DFT results

* HZO in P21, zinc-for-zirconium substitution, alloy with an ordered atomic arrangement: r2SCAN (remark: this charge state isn't settled) Bader charge of the Zn atom in charge state +2 1.45 e, Bader charge of the Zn atom in charge state +1 1.40 e